Computed values

## PdAuSn₈ [P2/c, No. 13]
rMS-RPBEl results
density of states within about 0.4 eV of the Fermi energy: 0.397 states/eV per atom

## ScPtGaAl, (110) thin film, about 12 Å thick, orientation given in the ordered crystal's axes, with zirconium in place of the outermost scandium
GGA-PBEsol results
average nearest-neighbor distance: 2.566 Å
vertical height h between the lowest and highest atoms: 10.26 Å
first-neighbor distance from a substitutional site to the film's host atoms: 2.626 Å

## Ta₃W₂Mo₃P₈ [Pm, No. 6], point defect V_P× (site 8 of 8), supercell of 32 atoms
HSEsol results
density of states within about 0.4 eV of the Fermi energy: 0.365 states/eV per atom

## zinc-blende beryllium selenide [F4̄3m, No. 216], point defect Bi_Se, on 1 of 27 sublattice sites
PET-OMat-S (machine-learned potential) results
ΔE_sub: 4.03 eV

## TaPt₂Se₅Te [Cm, No. 8]
r²SCAN+D3(BJ) results
density of states within about 0.4 eV of the Fermi energy: 0.279 states/eV per atom

## PtZn₃ [I4/mmm, No. 139], (100) face, d_slab = 5.7 Å
r²SCAN results
calculated energy gap: 0.00 eV

## stannite copper cadmium germanium selenide, point defect Sb_Cd, on 1 of 5 sublattice sites
r²SCAN results
a: 5.861 Å
lattice parameter c: 10.88 Å
mean dopant–neighbour distance over the 4 closest atoms: 2.798 Å
relative change in volume per atom: 1.188 %

## Y₄Sc₃InN₈ [Imm2, No. 44], point defect Sr_Y (site 2 of 4), on 1 of 8 sublattice sites
B3LYP results
remark: doubtful: the cells may differ in a second way, such as a distortion that only some of them made, so their differences needn't come from the stated change
calculated maximum bandgap in the neighbourhood of the Fermi energy: 1.251 eV
calculated HOMO-LUMO gap: 0.000 eV

## K₃HWOS₄ [Pmn2₁, No. 31]
CAM-B3LYP results
calculated maximum bandgap in the neighbourhood of the Fermi energy: 6.320 eV
calculated HOMO-LUMO gap: 6.320 eV

## Heusler ZrAu₂In, point defect Cu_Au, on 1 of 16 sublattice sites
r²SCAN results
ΔE_sub: 0.65 eV

## MnCo₅ [P4/mmm, No. 123], (110) face, d_slab = 10.3 Å
r²SCAN results
remark: doubtful
density of states within about 0.2 eV of the Fermi energy: 0.731 states/eV per atom

## CaMg₂S₃ [Immm, No. 71]
HSE results
volume per atom: 19.4 Å^3/atom

## LiYS₂ [I4₁/amd, No. 141], point defect Li_Y×, 32-atom cell, μi = μi(pure element)
r²SCAN results
formation energy E_f: 6.44 eV

## MgYAl [P6₃/mmc, No. 194], (101̄0) face, d_slab = 8.7 Å
GGA-PBEsol results
workfunction: 3.56 eV

## SrScP [P4/nmm, No. 129], (100) face, d_slab = 22.9 Å
GGA-PBEsol results
workfunction: 3.15 eV

## delafossite CuGaO2 [R-3m], (10-10) surface, 4.3 Å film
r²SCAN results
surface energy per unit area: 2.01 J/m²

## Ba₂CN₂BrI [Cm, No. 8], point defect V_Ba× (site 2 of 2), supercell of 28 atoms
optB88-vdW results
remark: doubtful: the moment doesn't fit the electron count, so bands are partly filled on this k-mesh
net spin magnetisation per cell: 1.253 μ_B
highest spin moment of any atom: 0.157 μ_B

## InGaAsSb [Pmn21], neutral Ga vacancy, 32-atom cell, from the pure elements
BEEF-vdW results
remark: doubtful: it includes the strain energy of another functional's geometry
formation energy E_f: 1.90 eV

## La₈Al₂Sb₂SeS₃ [C2/m, No. 12]
GGA-PBEsol results
density of states within about 0.4 eV of the Fermi energy: 0.614 states/eV per atom
mixing energy relative to La₄AlSbSe₂ and La₄AlSbS₂ in the P2/m structure: 2.171 meV atom⁻¹

## In₃P₂Sb [Cm, No. 8]
MACE-MPA-0 (machine-learned potential) results
G_Hill: 21.58 GPa
Young's modulus E in the Hill approximation: 57.04 GPa
ω_max(Γ) of the simulation cell: 306.4 1/cm
ν_VRH: 0.322
empirically estimated Vickers hardness: 3.259 GPa
longitudinal sound velocity vl (polycrystalline): 4.064 km s⁻¹

## NiCu₅Al₂ [P4/mmm, No. 123], point defect Cu_Al× (next to 8 Cu and 4 Ni), supercell of 32 atoms
HSE results
density of states within about 0.4 eV of the Fermi energy: 0.274 states/eV per atom

## NiAu₄Cu₅ [P4/mmm, No. 123]
GGA-PBEsol results
remark: without LO-TO splitting
highest Γ-point phonon frequency: 253 1/cm

## Zn₄Se₃Te [I4̄2m, No. 121]
Stillinger-Weber (force field) results
bulk modulus: 72 GPa

## Au₃InSbBi [P2₁/m, No. 11], (100) face, d_slab = 14.8 Å
r²SCAN results
workfunction: 4.20 eV